ωB97X-D3(BJ) predicts that the transition state of the gas-phase silylation Ir(cod)Cp + SiH4 → Ir(SiH3)(cod) + CpH (singlet path, step 1 of 2; cod: 1,5-cyclooctadiene) has a magnitude of the imaginary frequency of 169 cm-1 and a total Hirshfeld charge on the first reactant's atoms of 0.03 e.

ωB97X-D3(BJ) predicts that the gas-phase insertion TS for GeH4 + SiF2 → GeH3SiHF2 (singlet PES) has a magnitude of the imaginary frequency of 653 cm-1 and a total Hirshfeld charge on the first reactant's atoms of 0.11 e.

ωB97X-D3(BJ) gives the transition state for gas-phase ligand exchange between MoOF4 and SiCl4 to give MoOClF3 and SiCl3F (singlet PES) a magnitude of the imaginary frequency of 131 cm-1 and a total Hirshfeld charge on the first reactant's atoms of -0.03 e.

ωB97X-D3(BJ) gives the gas-phase insertion TS for SiCl4 + SiHCl → SiHCl2SiCl3 (singlet PES) a magnitude of the imaginary frequency of 226 cm-1 and a total Hirshfeld charge on the first reactant's atoms of 0.00 e.

ωB97X-D3(BJ) gives the activated complex in the gas-phase abstraction reaction of RhH(CO)4 with atomic fluorine that yields Rh(CO)4 and HF (doublet-state reaction) a magnitude of the imaginary frequency of 852 cm-1, a Rh-F distance (additional bond between the two reactants) of 2.37 Å, a Rh-F Mayer bond order (additional bond between the two reactants) of 0.42, a total Hirshfeld charge on the first reactant's atoms of 0.42 e and a net spin population on the first reactant's atoms of 0.77.

ωB97X-D3(BJ) gives the transition state of the gas-phase ligand exchange Rh(hfac)(CO)2 + SiH2Cl2 → RhH(CO)2 + SiHCl2OC(CF3)(CHC(CF3)(O)) (singlet path; hfac: hexafluoroacetylacetonate) a magnitude of the imaginary frequency of 34 cm-1, a Rh-Si distance (additional bond between the two reactants) of 2.98 Å, a Rh-Si Mayer bond order (additional bond between the two reactants) of 0.18 and a total Hirshfeld charge on the first reactant's atoms of 0.17 e.

ωB97X-D3(BJ) gives the transition state of the gas-phase protolysis MoCp2Cl2 + N2H4 → Mo(NH2NH)CpCl2 + CpH (step 2 of the 2-step triplet mechanism) a magnitude of the imaginary frequency of 1362 cm-1, a total Hirshfeld charge on the first reactant's atoms of -0.31 e and a net spin population on the first reactant's atoms of 1.95.

ωB97X-D3(BJ) gives the transition state of the gas-phase ligand exchange ScBr3 + SiF4 → ScBr2F + SiBrF3 (singlet path) a magnitude of the imaginary frequency of 82 cm-1 and a total Hirshfeld charge on the first reactant's atoms of 0.11 e.

ωB97X-D3(BJ) predicts that the saddle point for the gas-phase TaBr4Cl + HCl → TaBr3Cl2 + HBr protonolysis reaction (singlet PES) has a magnitude of the imaginary frequency of 554 cm-1 and a total Hirshfeld charge on the first reactant's atoms of 0.00 e.

ωB97X-D3(BJ) gives the gas-phase silylation transition structure for Hf(N(CH3)2)4 + SiH2Cl2 → Hf(N(CH3)2)3(SiHCl2) + HN(CH3)2 (elementary reaction 1 of 2 in the spin-singlet route) a magnitude of the imaginary frequency of 1042 cm-1 and a total Hirshfeld charge on the first reactant's atoms of 0.33 e.

ωB97X-D3(BJ) predicts that the transition state for gas-phase ligand exchange between Mo(CH3)Cl4 and Al(CH3)3 to give Mo(CH3)2Cl3 and Al(CH3)2Cl (doublet (S = 1/2) path, step 2 of 2) has a magnitude of the imaginary frequency of 41 cm-1, a total Hirshfeld charge on the first reactant's atoms of -0.11 e and a net spin population on the first reactant's atoms of 1.01.

ωB97X-D3(BJ) predicts that the gas-phase oxidative-addition TS for PtCl2(CO)2 + SiHCl3 → PtH(SiCl3)Cl2(CO)2 (singlet PES) has a magnitude of the imaginary frequency of 189 cm-1 and a total Hirshfeld charge on the first reactant's atoms of 0.02 e.

ωB97X-V gives the transition state of the gas-phase oxidative addition MoBr4 + CH3CH2I → Mo(C2H5)Br4I (singlet path) (remark: spin-contaminated) a magnitude of the imaginary frequency of 300 cm-1, a Mo-H distance (additional bond between the two reactants) of 2.04 Å, a Mo-H Mayer bond order (additional bond between the two reactants) of 0.21 and a total Hirshfeld charge on the first reactant's atoms of -0.07 e.

ωB97X-D3(BJ) predicts that the transition state of the gas-phase reaction MoH2Cp2 + Si(OOH)(OSiH3)3 → MoH(OOSi(OSiH3)3)Cp2 + H2 (singlet path; second reactant: a molecular model of a hydroperoxide; surface modeled: silica) (remark: another of the model's groups binds in the highest saddle, which may lie too low) has a magnitude of the imaginary frequency of 519 cm-1, a Mo-H distance (additional bond between the two reactants) of 2.46 Å, a Mo-H Mayer bond order (additional bond between the two reactants) of 0.17 and a total Hirshfeld charge on the first reactant's atoms of 0.64 e.

ωB97X-D3(BJ) predicts that the transition state of the gas-phase abstraction Ru(acac)2(CO)2 + OH → Ru(CH3C(O)CHC(CH2)O)(acac)(CO)2 + H2O (doublet path; acac: acetylacetonate) has a magnitude of the imaginary frequency of 1288 cm-1, a total Hirshfeld charge on the first reactant's atoms of 0.13 e and a net spin population on the first reactant's atoms of 0.37.

ωB97X-D3(BJ) predicts that the transition state of the gas-phase abstraction Ir(Me-amd)(CO)2 + O → Ir(CH3NC(CH2)NCH3)(CO)2 + OH (triplet path; Me-amd: N,N'-dimethylacetamidinate) has a magnitude of the imaginary frequency of 1942 cm-1, a Ir-O distance (additional bond between the two reactants) of 2.23 Å, a Ir-O Mayer bond order (additional bond between the two reactants) of 0.54, a total Hirshfeld charge on the first reactant's atoms of 0.30 e and a net spin population on the first reactant's atoms of 1.15.

ωB97X-D3(BJ) predicts that the proton-transfer transition state of the gas-phase ligand exchange RhCl(CO)2 + CH3C(O)OH → Rh(CH3C(O)O)(CO)2 + HCl (singlet PES) has a magnitude of the imaginary frequency of 139 cm-1 and a total Hirshfeld charge on the first reactant's atoms of 0.17 e.

B3LYP-D4/C-PCM gives the first transition state in the aqueous oxidation of the Ge-Si bond of GeH(OH)2-SiH3 (a cluster model of SiGe) by H2O2 (3 further explicit waters, etchant at 1 mol/L, multistep oxidation; at this point: Si-O forms and 2 H transfers) a magnitude of the imaginary frequency of 271 cm-1.

ωB97X-D3(BJ) predicts that the transition state of the gas-phase abstraction Ru(PhEt)(chd) + F → Ru(cyclo[CH2CHCHCHCHCH])(PhEt) + HF (doublet path; PhEt: ethylbenzene, chd: 1,3-cyclohexadiene) has a magnitude of the imaginary frequency of 413 cm-1, a total Hirshfeld charge on the first reactant's atoms of 0.48 e and a net spin population on the first reactant's atoms of 0.97.

ωB97X-D3(BJ) predicts that the transition state of the gas-phase oxidative addition Rh(acac)(cod) + CH3OH → RhH(CH3O)(acac)(cod) (singlet path; acac: acetylacetonate, cod: 1,5-cyclooctadiene) has a magnitude of the imaginary frequency of 1198 cm-1 and a total Hirshfeld charge on the first reactant's atoms of 0.20 e.

ωB97X-D3(BJ) predicts that the transition state of the gas-phase protolysis Pt(CH3)3Cp + HI → Pt(CH3)2CpI + CH4 (singlet path, step 2 of 2) has a magnitude of the imaginary frequency of 64 cm-1, a Pt-H distance (additional bond between the two reactants) of 1.94 Å, a Pt-H Mayer bond order (additional bond between the two reactants) of 0.19 and a total Hirshfeld charge on the first reactant's atoms of 0.64 e.

ωB97X-D3(BJ) gives the transition state of the gas-phase protolysis MoCp2Cl2 + HI → MoCpCl2I + CpH (triplet path, step 2 of 2) a magnitude of the imaginary frequency of 149 cm-1, a total Hirshfeld charge on the first reactant's atoms of 0.34 e and a net spin population on the first reactant's atoms of 1.70.

ωB97X-D3(BJ) predicts that the transition state of the gas-phase oxidative addition Ir(hfac)(CO)2 + NH3 → IrH(hfac)(NH2)(CO)2 (singlet path; hfac: hexafluoroacetylacetonate) has a magnitude of the imaginary frequency of 1231 cm-1 and a total Hirshfeld charge on the first reactant's atoms of -0.02 e.

ωB97X-D3(BJ) gives the saddle point for the gas-phase InF3 + Si2Cl6 → In(SiCl3)F2 + SiCl3F silylation reaction (singlet PES) a magnitude of the imaginary frequency of 139 cm-1, a In-Cl distance (additional bond between the two reactants) of 2.36 Å, a In-Cl Mayer bond order (additional bond between the two reactants) of 0.76 and a total Hirshfeld charge on the first reactant's atoms of -0.03 e.

ωB97X-V gives the transition state of the gas-phase reaction MoO2Br2 + Si(OH)3(Si(OH)3) → MoO2(Si(OH)3)Br + SiBr(OH)3 (singlet path; second reactant: a molecular model of an oxygen vacancy, which is an Si-Si bond; surface modeled: silica) (remark: another of the model's groups binds in the highest saddle, which may lie too low) a magnitude of the imaginary frequency of 104 cm-1, a Mo-Si distance (additional bond between the two reactants) of 2.86 Å, a Mo-Si Mayer bond order (additional bond between the two reactants) of 0.41, a Mo-O distance (additional bond between the two reactants) of 2.40 Å, a Mo-O Mayer bond order (additional bond between the two reactants) of 0.23 and a total Hirshfeld charge on the first reactant's atoms of -0.28 e.

ωB97X-D3(BJ) gives the transition state of the gas-phase ligand exchange SnCl2 + SiH(CH3)3 → SnHCl + SiCl(CH3)3 (singlet path) a magnitude of the imaginary frequency of 212 cm-1, a Sn-Si distance (additional bond between the two reactants) of 3.27 Å, a Sn-Si Mayer bond order (additional bond between the two reactants) of 0.17 and a total Hirshfeld charge on the first reactant's atoms of -0.06 e.

ωB97X-D3(BJ) gives the saddle point for the gas-phase BBr2Cl + HCl → BBrCl2 + HBr protonolysis reaction (singlet PES) a magnitude of the imaginary frequency of 908 cm-1 and a total Hirshfeld charge on the first reactant's atoms of -0.12 e.

ωB97X-D3(BJ) gives the transition state of the gas-phase protolysis Hf(N(CH3)2)4 + (CH3)3CNH2 → Hf((CH3)3CNH)(N(CH3)2)3 + HN(CH3)2 (singlet path) a magnitude of the imaginary frequency of 1297 cm-1, a Hf-H distance (additional bond between the two reactants) of 2.29 Å, a Hf-H Mayer bond order (additional bond between the two reactants) of 0.14 and a total Hirshfeld charge on the first reactant's atoms of 0.02 e.

ωB97X-D3(BJ) predicts that the transition state of the gas-phase ligand exchange ZrCl4 + GeH4 → ZrHCl3 + GeH3Cl (singlet path) has a magnitude of the imaginary frequency of 212 cm-1, a Zr-Ge distance (additional bond between the two reactants) of 2.92 Å, a Zr-Ge Mayer bond order (additional bond between the two reactants) of 0.32, a Zr-H distance (additional bond between the two reactants) of 2.46 Å, a Zr-H Mayer bond order (additional bond between the two reactants) of 0.13 and a total Hirshfeld charge on the first reactant's atoms of -0.14 e.

ωB97X-D3(BJ) predicts that the transition state of the gas-phase ligand exchange Sc(Me-amd)3 + BH3 → ScH(Me-amd)2 + BH2N(C(CH3)(NCH3))(CH3) (singlet path, step 1 of 2; Me-amd: N,N'-dimethylacetamidinate) has a magnitude of the imaginary frequency of 67 cm-1 and a total Hirshfeld charge on the first reactant's atoms of 0.04 e.

ωB97X-D3(BJ) gives the transition state of the gas-phase protolysis NiCp(NO) + HI → NiI(NO) + CpH (singlet PES) (remark: spin-contaminated) a magnitude of the imaginary frequency of 614 cm-1, a total Hirshfeld charge on the first reactant's atoms of -0.01 e and a magnitude of the net spin population on the first reactant's atoms of 0.02.

ωB97X-D3(BJ) predicts that the transition state of the gas-phase reaction Hf(CH3O)3Cp + SiH(OSiH3)3 → Hf(Si(OSiH3)3)(CH3O)3 + CpH (singlet path; second reactant: a molecular model of a hydride; surface modeled: silica) (remark: another of the model's groups binds in the highest saddle, which may lie too low) has a magnitude of the imaginary frequency of 56 cm-1, a Hf-Si distance (additional bond between the two reactants) of 3.38 Å, a Hf-Si Mayer bond order (additional bond between the two reactants) of 0.13, a Hf-H distance (additional bond between the two reactants) of 2.34 Å, a Hf-H Mayer bond order (additional bond between the two reactants) of 0.17 and a total Hirshfeld charge on the first reactant's atoms of 0.25 e.